First-principles data

Within rVV10, orthorhombic Sb2Se3 (Pnma) (-3% biaxial strain in the (010) plane, other dimensions held) is found to have a calculated lowest direct bandgap of 0.728 eV. Experimentally, unstrained Sb2Se3 (orthorhombic, Pnma) has a smallest direct gap of 1.17 eV (298 K).
LuSc$_{4}$ (#139) was studied in GGA-PBEsol, where its average volume per atom equals 24.3 Å^3/atom.